Computed values

* Cs2In2ClF5 (space group I4mm): r²SCAN+rVV10 density 4.63 g cm⁻³, energy relative to competing phases 76 meV atom⁻¹, energy of cohesion 3.84 eV per atom